Calculated properties

crystal & system & theory & remark & silicon-hydrogen distance in the activated complex (bond being broken) [angstrom] & magnitude of the TS imaginary frequency with the slab atoms held fixed [cm-1] & net Bader charge of the adsorbate at the transition state [e] & ZPE difference between transition state and initial state [eV] \\
\hline
H elimination from adsorbed Si₃H₈ to adsorbed SiH₃SiHSiH₃ on Si-terminated CoSi₂(111) carrying 4.0 Cp/nm² & A = 1.49 nm² & rev-vdW-DF2 & the layer has a lower arrangement that the search missed; the barrier may be too high, as the path starts above the reactants' lowest state & 1.91 & 968 & -0.35 & -0.07 \\